r2SCAN meta-GGA predicts that cubic MoFe2Al (Fm-3m) (remark: not the ground state) has a DOS within ~0.4 eV of E_F of 0.694 states/eV per atom, a DOS spin polarization near E_F of 78.04 % and a largest local magnetic moment (spin contribution) of 0.611 μ_B.
vdW-DF2 predicts that the neutral N interstitial (N_{i}) in trigonal Ba3ScTi2O9 (P-3m1) (periodic cell with 30 atoms) has a DOS within ~0.4 eV of E_F of 0.007 states/eV per atom, a total spin magnetic moment of the cell of 1 μ_B and a largest local magnetic moment (spin contribution) of 0.536 μ_B.
HSEsol gives Pd substituting for Ta (Pd_{Ta}) in theta-tantalum nitride (P-6m2) (x_Pd = 5.56%) a DOS within ~0.4 eV of E_F of 0.092 states/eV per atom.
HSE06 hybrid DFT gives the neutral Sn vacancy (V_{Sn}) (site 2 of 6) in orthorhombic Sn3Ge3Si (Imm2) (periodic cell with 28 atoms) a DOS within ~0.4 eV of E_F of 0.157 states/eV per atom.
r2SCAN+rVV10 gives FeCoNi3 (Cm) a DOS within ~0.4 eV of E_F of 0.799 states/eV per atom, a DOS spin polarization near E_F of -65.90 %, a largest local magnetic moment (spin contribution) of 3.050 μ_B and a mixing energy relative to Fe2Ni3 and Co2Ni3 in the C2/m structure of -15.62 meV/atom.
DFT (PBEsol) gives neutral interstitial Rb (Rb_{i}) in trigonal CsRbHgF6 (P3m1) (periodic cell with 27 atoms) (remark: doubtful: the average over energy may be far from the value at the Fermi level itself, and can even change the other way) a DOS within ~0.4 eV of E_F of 0.562 states/eV per atom.
DFT (PBEsol) gives Ge substituting for In (Ge_{In}) (next to 2 In and 10 Sr) in monoclinic Sr7In3O2 (P2/m) (sublattice concentration 1/6) a DOS within ~0.4 eV of E_F of 0.391 states/eV per atom.
r2SCAN meta-GGA gives P substituting for Te (P_{Te}) in tetragonal Co2PtTe4 (I4_1/amd) (sublattice concentration 1/16) a DOS within ~0.4 eV of E_F of 0.455 states/eV per atom.
LDA (VWN) gives Au substituting for Ag (Au_{Ag}) in cubic LaPt4Ag (F-43m) (sublattice concentration 1/4) a DOS within ~0.4 eV of E_F of 0.582 states/eV per atom.
rVV10 gives trigonal PtSeTe (P3m1) a DOS within ~0.4 eV of E_F of 0.399 states/eV per atom.
BEEF-vdW gives Pt substituting for Pd (Pt_{Pd}) (5-fold site) in orthorhombic La2Pd3TiGe4 (C222) (sublattice concentration 1/9) a DOS within ~0.4 eV of E_F of 0.526 states/eV per atom.
r2SCAN meta-GGA predicts that Ta substituting for Hf (Ta_{Hf}) in tetragonal HfRhPtAl (I-4m2) (sublattice concentration 1/8) has a DOS within ~0.4 eV of E_F of 0.420 states/eV per atom.
HSE06 hybrid DFT gives Se substituting for P (Se_{P}) (next to 3 Nb and 3 Ti) in trigonal TiNb3C2P2 (P3m1) (sublattice concentration 1/8) a DOS within ~0.4 eV of E_F of 0.246 states/eV per atom.
r2SCAN meta-GGA predicts that the neutral Ag vacancy (V_{Ag}) in hexagonal AgCuO2 (P6_3/mmc) (periodic cell with 32 atoms) has a DOS within ~0.4 eV of E_F of 0.298 states/eV per atom, a DOS spin polarization near E_F of 71.59 %, a total spin magnetic moment of the cell of 14.98 μ_B and a largest local magnetic moment (spin contribution) of 0.967 μ_B.
GAM gives I substituting for Se (I_{Se}) in tetragonal Sc5CSe4 (I4/m) (sublattice concentration 1/12) a DOS within ~0.4 eV of E_F of 0.515 states/eV per atom.
optB88-vdW predicts that neutral Sn on the Ca site (Sn_{Ca}) in tetragonal Ca2AgGa6Sn (P-4m2) (periodic cell with 30 atoms) has a DOS within ~0.4 eV of E_F of 0.288 states/eV per atom.
HSE06+D3(BJ) predicts that Bi substituting for Te (site 1 of 3) in Hf2TiSe3Te3 (P3m1) (1 in 12) has a DOS within ~0.4 eV of E_F of 0.189 states/eV per atom.
DFT (PBEsol) gives neutral Rh on the Co site (Rh_{Co}) (next to 8 Co and 4 Ni) in tetragonal RhCo2Ni (P4mm) (periodic cell with 32 atoms) a DOS within ~0.4 eV of E_F of 1.351 states/eV per atom, a DOS spin polarization near E_F of -26.81 %, a total spin magnetic moment of the cell of 34.92 μ_B and a largest local magnetic moment (spin contribution) of 1.790 μ_B.
r2SCAN meta-GGA gives neutral Sn on the Ga site (Sn_{Ga}) in monoclinic Nb5GaSn2 (C2/c) (periodic cell with 32 atoms) a DOS within ~0.4 eV of E_F of 0.569 states/eV per atom.
SOGGA predicts that a neutral Fe-on-Ga antisite (site 2 of 3) in YFe6Ga6 (Immm) (26-atom cell) has a DOS within ~0.4 eV of E_F of 0.635 states/eV per atom, a DOS spin polarization near E_F of -26.62 %, a total spin magnetic moment of the cell of 23.86 μ_B and a largest local magnetic moment (spin contribution) of 2.623 μ_B.
DFT-LDA gives Cd substituting for vanadium (Cd_{V}) in D022 vanadium trialuminide (I4/mmm) (sublattice concentration 1/9) a DOS within ~0.4 eV of E_F of 0.405 states/eV per atom.
r2SCAN meta-GGA predicts that the neutral Ta vacancy (V_{Ta}) in trigonal Ti6Ta2Mo (P-3) (periodic cell with 27 atoms) has a DOS within ~0.4 eV of E_F of 1.145 states/eV per atom.
HSE06 hybrid DFT predicts that Ag substituting for Pd (Ag_{Pd}) (next to 4 Au and 8 Pd) in tetragonal Pd5Au2Cu (I4/mmm) (sublattice concentration 1/20) has a DOS within ~0.4 eV of E_F of 0.508 states/eV per atom.
r2SCAN+rVV10 gives a neutral Nb vacancy (site 2 of 2) in Nb2WSe2Te4 (P3m1) (36-atom cell) a DOS within ~0.4 eV of E_F of 0.451 states/eV per atom.
SOGGA11 predicts that orthorhombic MgHf3N (Cmcm) has a DOS within ~0.4 eV of E_F of 0.594 states/eV per atom.
HSE06 hybrid DFT predicts that the neutral O vacancy (V_{O}) (site 2 of 2) in monoclinic RuAgO4 (C2/c) (periodic cell with 24 atoms) has a DOS within ~0.4 eV of E_F of 0.229 states/eV per atom.
optB88-vdW predicts that P substituting for Se (P_{Se}) in monoclinic La4PtSeS2 (P2/m) (sublattice concentration 1/4) has a DOS within ~0.4 eV of E_F of 0.620 states/eV per atom.
MVS gives the neutral Ru vacancy (V_{Ru}) in tetragonal ZrRuAu2 (P4/mmm) (periodic cell with 32 atoms) (remark: doubtful) a DOS within ~0.4 eV of E_F of 0.486 states/eV per atom.
rMS-RPBEl gives orthorhombic LaCoIr (Imma) a DOS within ~0.4 eV of E_F of 1.112 states/eV per atom.
r2SCAN+D3(BJ) predicts that triclinic Ti2Nb2C3 (P-1) has a DOS within ~0.4 eV of E_F of 0.374 states/eV per atom.
r2SCAN meta-GGA gives Al substituting for In (Al_{In}) in cubic indium monotelluride (InTe) (Fm-3m) (sublattice concentration 1/16) a DOS within ~0.4 eV of E_F of 0.426 states/eV per atom.
OFR2 gives a neutral Ta-on-Pt antisite (site 2 of 3) in TaRh6Pt5 (Cmmm) (36-atom cell) a DOS within ~0.4 eV of E_F of 1.052 states/eV per atom.